DFT results

Within r2SCAN+rVV10, HF on the bare molybdenum (110) surface (coverage 0.89 per nm², intact) (remark: this method missed its lab check; at best metastable, as a reacted form is lower in r2SCAN+rVV10) is found to have an adsorption energy (negative if bound) of -0.41 eV. Within PBEsol on rescaled r2SCAN geometries, a free-standing 0.78 nm thick (001) film of MoSi2 (space group I4/mmm) (6 atomic layers, both faces Si-terminated and cut 1.29 Å above the next Mo layer, with 9.7 O atoms/nm² adsorbed in an ordered layer on the top face, 300 K, current along [010]) (remark: not checked against measurements; partly reconstructed from the ideal cut) is found to have a ballistic conductance per unit width for a Fermi level shift of -0.2 eV of 4.11 G₀/nm, a ballistic conductance per unit width for a Fermi level shift of -0.1 eV of 3.82 G₀/nm, a ballistic conductance per unit width for a Fermi level shift of +0.1 eV of 3.59 G₀/nm and a ballistic conductance per unit width for a Fermi level shift of +0.2 eV of 5.04 G₀/nm. Within optB88-vdW//rev-vdW-DF2, the reaction Ir(C2H4)2(Cp)* → Ir(cyclo[CCHCHCHCH])(C2H4)2* + H* on Ir(211) (remark: the same calculation in rev-vdW-DF2 missed its lab check; it probably has a faster way to split; no saddle was found on the path) is found to have an energy barrier of the proposed pathway from the adsorbed reactant of 0.56 eV and an E_max of the proposed path vs. gas-phase reactant of -2.95 eV. the gas-phase dissociative ionization e⁻ + GeMe(NH2)2 → GeMe(NH2) + NH2⁺ + 2 e⁻ was studied in r2SCAN-D4//ωB97X-D3(BJ) (remark: not checked against measurements), where its thermochemical threshold E_th(0 K) equals 13.00 eV. Within r2SCAN meta-GGA, W-doped In₂O₃ (Ia-3, 9.5×10²⁰ cm⁻³, 3.12% of In sites substituted) (periodic array of neutral dopants, site beside 6 O, at the undoped r2SCAN lattice, site symmetry 2, no spin-orbit coupling) (remark: not checked against measurements; another form is close in energy, and other methods may prefer it) is found to have a mean energy of the second-lowest majority-spin W d level in the conduction band (above the valence band edge) of 4.05 eV, a bottom of the second-lowest majority-spin W d level in the conduction band (above the valence band edge) of 3.85 eV, a top of the second-lowest majority-spin W d level in the conduction band (above the valence band edge) of 4.27 eV, a filling of the second-lowest majority-spin W d level in the conduction band of 0.0 % and a share on W of the second-lowest majority-spin W d level in the conduction band of 53 %. Within ωB97M-V//ωB97X-D3(BJ), the gas-phase ion-pair formation e⁻ + EtNH2 → CH2NH2⁺ + CH3⁻ + e⁻ (parent molecule: ethylamine) (remark: not checked against measurements) is found to have a thermochemical threshold E_th(0 K) of 9.65 eV. SiH₂N(CH₃)₂/PtSi(011), Si-terminated, axes b < a < c was studied in rev-vdW-DF2 (remark: this method missed its lab check), where its formation energy ΔE_f with respect to gaseous CH₄, NH₃, SiH₄ and H₂ equals -0.20 eV. Within RPBE on rescaled PBEsol geometries, the ledge along [001] on the (110)-oriented surface of nickel monoaluminide (space group Pm3̄m) (unreconstructed, one layer high) (remark: the same calculation in r2SCAN+rVV10 missed its lab check) is found to have a formation energy per unit step length extrapolated to the non-interacting step limit from terrace widths between 6.1 and 14.2 Å of 103.0 meV/Å. Mn on Ga's site in zinc-blende GaAs (space group F-43m) (net spin 4 μB at charge 0 and 5 μB at charge -1) was studied in HSE06 hybrid DFT (remark: depends on the cell's size), where its generalized coordinate change ΔQ, charge states 0/-1 equals 1.06 amu^½ Å and its largest atomic displacement between the 0 and -1 charge states equals 0.04 angstrom. the aqueous cleavage of the Si-H bond of Si(SiH3)(CH3)(OH)-H (a cluster model of silicon with carbon) by F⁻ (3 further explicit waters, etchant at 1 mol/L, associative path) was studied in r2SCAN-D4/SMD//B3LYP-D4 (remark: this method missed its lab check), where its Gibbs energy of activation at 25 °C taken as the largest increase from the reactants or any preceding minimum equals 71.0 kJ/mol and its log10 of the pseudo-first-order Eyring rate constant per bond in s⁻¹ at 25 °C and 1 mol/L etchant equals 0.4. Within LAK, LuNi₄As₂ (space group P4₂/mnm) (r2SCAN structure) is found to have a ballistic-limit conductance per cross-sectional area, current crossing the (001) plane of 0.566 ×10¹⁵ S/m², a ballistic-limit conductance per cross-sectional area, current crossing the (100) plane of 0.354 ×10¹⁵ S/m², a ballistic-limit conductance per cross-sectional area, current crossing the (110) plane of 0.374 ×10¹⁵ S/m², a ballistic-limit conductance per cross-sectional area, current crossing the (101) plane of 0.530 ×10¹⁵ S/m² and a ballistic-limit conductance per cross-sectional area, current crossing the (111) plane of 0.505 ×10¹⁵ S/m². the reaction AlH3(N(CH3)3)* → AlH2(N(CH3)3)* + H* on Al-terminated γ-TiAl(110) was studied in harmonic transition-state theory on r2SCAN+rVV10//rev-vdW-DF2 (remark: the same calculation in rev-vdW-DF2 missed its lab check on barriers; the slab's lower magnetic state isn't used), where its log10 k_f(200 °C) in s⁻¹ equals 11.2, its log10 k_f(300 °C) in s⁻¹ equals 11.5, its log10 k_f(400 °C) in s⁻¹ equals 11.8, its log10(k_rev/s⁻¹) at 300 °C, per site at unit coverages equals 8.9 and its log10 of the reaction probability per gas-surface collision at 300 °C equals 0.0. the gas-phase dissociation WOCl4(AsH3) → WCl4(AsH3) + O was studied in ωB97M-V//ωB97X-D3(BJ) (remark: not checked against measurements), where its energy required to break the bond at T = 0 K equals 5.52 eV. the aqueous cleavage of the Si-H bond of SiH(SiH3)2-H (a cluster model of silicon) by OH⁻ (2 further explicit waters, etchant at 1 mol/L, associative path) was studied in DLPNO-CCSD(T)/CBS//B3LYP-D4 plus ωB97M-V/SMD solvation (remark: this method missed its lab check; in ωB97M-V/SMD it lies below a neighboring minimum, so is no barrier from that side), where its G_rel of the 3rd TS (H transfer, T = 25 °C, zero at separated reactants) equals 53.0 kJ/mol. The reaction Si-H + H2O → Si-OH + H2 of one molecule with one Si-H bond in silicon-rich hydrogenated amorphous silicon nitride (SiN:H) with 13% H (modelled as Si52N56H16) (at one 1.48 Å bond picked as typical, with the attacked Si bonded to 1 H and 3 N, and the leaving H to 1 Si) was studied in PBE0-D3(BJ) on r2SCAN+rVV10 geometries (remark: the glass is a bond-switching model), where its calculated E_g (Γ point, unreacted cell without the molecule) equals 3.99 eV, its calculated zone-centre energy gap of the cell before the neighbouring molecule reacts equals 3.97 eV, its calculated E_LUMO − E_HOMO at Γ for the TS cell equals 3.98 eV and its calculated zone-center band gap of the reacted supercell equals 4.02 eV. CH₄ oxidative addition at the (acac)Rh fragment to form (acac)RhH(CH₃) in the gas phase (acac: acetylacetonate) was studied in ωB97M-V//ωB97X-D3(BJ), where its ratio of the Eckart tunneling-corrected to the uncorrected rate constant at 100 °C (highest TS, singlet pathway) equals 1, its ratio of the Eckart tunneling-corrected to the uncorrected rate constant at 200 °C (highest TS, singlet pathway) equals 1, its ratio of the Eckart tunneling-corrected to the uncorrected rate constant at 300 °C (highest TS, singlet pathway) equals 1 and its ratio of the Eckart tunneling-corrected to the uncorrected rate constant at 400 °C (highest TS, singlet pathway) equals 1.